Computed values

At the GGA-PBEsol level, Ruddlesden-Popper Ca4Zr3O10 (stress-free) (remark: not checked against measurements; the Ruddlesden-Popper cell can't hold tilts that may lower it) shows an energy relative to 3 perovskite CaZrO3 + 1 rock-salt CaO of 245.7 meV per formula unit.